Relaxed structures from a DFT study of Au at the coincidence interface of Cu(111) with O-terminated α-quartz SiO2(0001)

They can include metastable forms and reference structures, such as a clean host or a free molecule. Learned potentials proposed many of the starting structures, and made any amorphous part.

A slab (AuCu87O36Si15), relaxed in r2SCAN with the first 21 atoms held:
139
Lattice="7.585 4.3792 0 -7.585 4.3792 0 0 0 38.24" pbc="T T F"
Si -5.202 5.273 15.037
Si -0.145 5.273 15.037
Si 4.911 5.273 15.037
O -5.682 3.957 15.834
O -0.626 3.957 15.834
O 4.431 3.957 15.834
O -2.486 2.061 16.173
O 2.571 2.061 16.173
O 0.042 6.44 16.173
Cu -2.304 3.803 17.198
Cu 2.752 3.803 17.198
Cu 0.224 8.182 17.198
Cu -1.096 1.52 17.548
Cu -3.625 5.899 17.548
Cu 1.432 5.899 17.548
Cu 1.357 1.556 17.64
Cu -4.838 3.718 17.564
Cu 0.218 3.717 17.564
Cu 5.275 3.717 17.564
Cu -1.172 5.935 17.64
Cu 3.885 5.936 17.64
O -0.527 1.845 6.505
O -3.052 6.222 6.505
O 2.002 6.221 6.505
O -0.757 3.023 7.581
O 4.301 3.022 7.58
O 1.772 7.401 7.58
Si -0.22 1.567 8.069
Si -2.748 5.945 8.07
Si 2.308 5.945 8.069
O 1.272 1.401 8.601
O -1.257 5.779 8.605
O 3.8 5.779 8.601
O -3.754 5.069 8.976
O 1.304 5.069 8.976
O 6.36 5.07 8.976
Si -5.202 5.305 9.666
Si -0.144 5.303 9.668
Si 4.912 5.304 9.666
O -5.661 3.916 10.357
O -0.601 3.914 10.358
O 4.454 3.916 10.357
O -2.516 2.097 10.775
O 2.541 2.096 10.776
O 0.013 6.474 10.778
Si -1.569 3.215 11.456
Si 3.487 3.215 11.455
Si 0.96 7.594 11.456
O -2.507 4.342 12.13
O 2.549 4.341 12.13
O 0.021 8.72 12.131
O -0.626 2.504 12.561
O -3.153 6.885 12.56
O 1.905 6.885 12.56
Si -0.14 1.124 13.244
Si -2.668 5.505 13.243
Si 2.389 5.505 13.243
O 1.289 1.381 13.95
O -1.239 5.761 13.95
O 3.818 5.759 13.949
O -3.767 5.026 14.326
O 1.29 5.027 14.326
O 6.346 5.025 14.328
Cu 0.137 0.809 19.53
Cu -2.39 5.189 19.531
Cu 2.665 5.188 19.53
Cu 1.41 7.406 19.55
Cu -3.619 3.044 19.563
Cu -1.118 3.027 19.55
Cu 1.437 3.045 19.561
Cu 3.94 3.025 19.552
Cu -4.899 5.201 19.615
Cu 0.158 5.199 19.616
Cu 5.213 5.199 19.614
Cu -1.091 7.425 19.563
Cu -2.375 2.297 21.628
Cu 0.152 2.291 21.619
Cu 2.68 2.299 21.628
Cu -6.18 4.483 21.628
Cu -3.632 4.485 21.645
Cu -1.122 4.483 21.631
Cu 1.425 4.483 21.649
Cu 3.934 4.482 21.631
Cu 6.479 4.486 21.649
Cu -2.375 6.67 21.619
Cu 0.153 6.678 21.625
Cu 2.681 6.67 21.616
Cu -1.111 1.571 23.703
Cu 1.418 1.566 23.693
Cu -4.903 3.755 23.684
Cu -2.372 3.754 23.702
Cu 0.153 3.756 23.691
Cu 2.686 3.751 23.711
Cu 5.21 3.755 23.691
Cu -3.637 5.948 23.695
Cu -1.104 5.947 23.694
Cu 1.42 5.947 23.695
Cu 3.947 5.943 23.694
Cu 0.157 8.133 23.702
Cu 0.154 0.839 25.764
Cu -3.638 3.025 25.753
Cu -1.108 3.033 25.769
Cu 1.417 3.025 25.764
Cu 3.954 3.024 25.77
Cu -4.903 5.216 25.754
Cu -2.365 5.221 25.754
Cu 0.159 5.215 25.765
Cu 2.684 5.214 25.765
Cu 5.21 5.215 25.766
Cu -1.108 7.408 25.764
Cu 1.42 7.405 25.754
Cu -2.368 2.301 27.825
Cu 0.158 2.303 27.829
Cu 2.689 2.299 27.823
Cu -6.164 4.486 27.819
Cu -3.62 4.495 27.791
Cu -1.103 4.496 27.835
Cu 1.425 4.483 27.829
Cu 3.955 4.485 27.831
Cu 6.477 4.491 27.828
Cu -2.36 6.676 27.835
Cu 0.158 6.677 27.83
Cu 2.685 6.677 27.82
Cu -4.866 3.778 29.804
Cu -1.089 1.57 29.892
Cu 1.422 1.613 29.884
Cu -2.34 3.73 29.884
Cu 0.156 3.752 29.885
Cu 2.696 3.771 29.894
Cu 5.209 3.76 29.887
Cu -1.161 5.915 29.92
Cu 1.422 5.9 29.869
Cu 3.989 5.925 29.887
Cu -3.643 5.989 29.878
Cu 0.116 8.161 29.869
Cu -6.098 4.487 31.783
Cu -3.648 4.487 31.76
Cu 2.715 6.742 31.784
Au 0.139 6.671 31.989
